Simulation summary

Within r2SCAN, a Ga atom (bonded to 4 O; to 5 O without the defect; 2.19 Å from the defect) at an O vacancy holding one H (charge +1; as H on metal; the missing O was bonded to 1 In, 1 Ga and 2 Zn; nearest metals Zn at 2.0 Å, Zn at 2.0 Å, Ga at 2.2 Å, In at 2.9 Å and Zn at 3.1 Å) in amorphous In-Ga-Zn oxide (In:Ga:Zn = 2:1:2) (remark: not checked against measurements; a learned potential made the glass; includes a lasting rearrangement of the glass; without the cell's charged background, about 0.2 eV higher per unit of positive charge; with the core hole its sign may differ) is found to have an initial-state ΔBE(Ga 1s) vs. the Ga mean in the defect-free film of 0.41 eV and a defect-induced initial-state shift in the Ga 1s binding energy of the same atom of 0.67 eV.
A Ga atom (bonded to 4 O; 3.79 Å from the defect) at interstitial H (charge -1; as H on metal; nearest metals In at 1.8 Å, In at 2.0 Å, Ga at 2.1 Å, In at 2.6 Å and In at 3.5 Å) in a-InGaZnO (In:Ga:Zn = 4:2:3) was studied in r2SCAN (remark: not checked against measurements; a learned potential made the glass; usually not the lowest form at this charge; without the cell's charged background, about 0.2 eV higher per unit of positive charge; with the core hole its sign may differ), where its initial-state ΔBE(Ga 1s) vs. the Ga mean in the defect-free film equals -0.02 eV and its defect-induced initial-state shift in the Ga 1s binding energy of the same atom equals -0.12 eV.
A Ga atom (bonded to 4 O; 3.88 Å from the defect) at an O vacancy holding two H (charge +2; as one H on metal and a hydroxyl; the missing O was bonded to 3 In and 1 Zn; nearest metals In at 2.0 Å, In at 2.3 Å, In at 2.4 Å, Zn at 2.4 Å and Zn at 3.0 Å) in amorphous-phase InGaZnO$_4$ was studied in r2SCAN (remark: not checked against measurements; a learned potential made the glass; without the cell's charged background, about 0.2 eV higher per unit of positive charge; with the core hole its sign may differ), where its initial-state ΔBE(Ga 1s) vs. the Ga mean in the defect-free film equals 0.14 eV and its defect-induced initial-state shift in the Ga 1s binding energy of the same atom equals 0.16 eV.
Within r2SCAN, a Ga atom (bonded to 4 O; 3.18 Å from the defect) at an O vacancy (charge 0; the missing O was bonded to 2 In and 1 Ga; nearest metals In at 1.6 Å, Ga at 1.9 Å, In at 2.0 Å, Ga at 3.2 Å and Ga at 3.2 Å) in a-InGaZnO (In:Ga:Zn = 1:3:2) (remark: not checked against measurements; a learned potential made the glass; with the core hole its sign may differ) is found to have an initial-state ΔBE(Ga 1s) vs. the Ga mean in the defect-free film of -0.54 eV and a defect-induced initial-state shift in the Ga 1s binding energy of the same atom of -0.02 eV.
Within r2SCAN, a Ga atom (bonded to 5 O; 3.87 Å from the defect) at an O vacancy holding two H (charge 0; as two H on metals; the missing O was bonded to 3 In and 1 Zn; nearest metals In at 1.9 Å, In at 2.5 Å, In at 2.5 Å, Zn at 2.6 Å and In at 3.6 Å) in a-InGaZnO (In:Ga:Zn = 5:1:3) (remark: not checked against measurements; a learned potential made the glass; with the core hole its sign may differ) is found to have an initial-state ΔBE(Ga 1s) vs. the Ga mean in the defect-free film of 0.10 eV and a defect-induced initial-state shift in the Ga 1s binding energy of the same atom of 0.03 eV.
Within r2SCAN, a Ga atom (neighbours O at 1.80, 1.85, 1.88 and 1.89 Å; nearest metal In at 2.96 Å; 2.99 Å from the defect) at an O vacancy (charge +2; the missing O was bonded to 2 In and 1 Ga; nearest metals In at 2.4 Å, In at 2.5 Å, Ga at 3.0 Å, In at 3.2 Å and Ga at 3.4 Å) in amorphous indium gallium oxide with an atomic In:Ga ratio of 3:1 (remark: not checked against measurements; a learned potential made the glass; without the cell's charged background, about 0.2 eV higher per unit of positive charge; with the core hole its sign may differ) is found to have an initial-state ΔBE(Ga 1s) vs. the Ga mean in the defect-free film of 0.15 eV and a defect-induced initial-state shift in the Ga 1s binding energy of the same atom of 0.52 eV.
A Ga atom (bonded to 4 O; 2.82 Å from the defect) at interstitial H (charge +1; as a hydroxyl; nearest metals Ga at 2.4 Å, Ga at 2.5 Å, In at 2.7 Å, Ga at 2.8 Å and Ga at 3.0 Å) in amorphous indium gallium oxide with an atomic In:Ga ratio of 1:5 was studied in r2SCAN (remark: not checked against measurements; a learned potential made the glass; without the cell's charged background, about 0.2 eV higher per unit of positive charge; with the core hole its sign may differ), where its initial-state ΔBE(Ga 1s) vs. the Ga mean in the defect-free film equals 0.18 eV and its defect-induced initial-state shift in the Ga 1s binding energy of the same atom equals -0.01 eV.
Within r2SCAN, a Ga atom (with a share of the trapped electrons; neighbours O at 1.86, 1.90 and 1.98 Å; nearest metal Ga at 2.40 Å; 2.73 Å from the defect) at interstitial H (charge -1; as a hydroxyl; nearest metals Ga at 2.5 Å, Ga at 2.5 Å, Ga at 2.6 Å, Ga at 2.7 Å and Ga at 2.7 Å) in amorphous Ga2O3 (remark: not checked against measurements; a learned potential made the glass; metals trap two of the electrons, and in HSE06 such forms are almost never as stable as charge +1; includes a lasting rearrangement of the glass; without the cell's charged background, about 0.2 eV higher per unit of positive charge; with the core hole its sign may differ) is found to have an initial-state ΔBE(Ga 1s) vs. the Ga mean in the defect-free film of 0.00 eV and a defect-induced initial-state shift in the Ga 1s binding energy of the same atom of -0.07 eV.